Computed values

compound & symmetry & case & functional & result \\
\hline
InS (indium sulfide) & - & freestanding sheet & DFT-PBEsol & electron affinity 4.48 eV \\
PtNiGeSi & Pmn21 & (100) surface, 5.3 Å film & DFT-PBEsol & avg. NN distance r$_{NN}$ 2.321 Å; distance between the top and bottom atomic planes of the slab 3.586 Å; minimum interatomic distance 2.232 Å \\
monoclinic GaAlO3 & C2/m & (001) surface, 5.5 Å film & DFT (LDA) & avg. NN distance r$_{NN}$ 1.894 Å; distance between the top and bottom atomic planes of the slab 4.010 Å; minimum interatomic distance 1.870 Å \\
PbSi$_2$Ge$_3$ & Pmn2$_1$ & - & DFT-r2SCAN & formation enthalpy 0.14 eV per atom \\